With r2SCAN+rVV10, we obtain for amorphous Ge26P14Si7Te53 (remark: a learned potential made the glass) a density of 4.936 g/cm³, a Young's modulus of 24.853 GPa, a mean coordination of 2.843, a mean bond length of 2.591 Å and a formation energy of 0.057 eV/atom.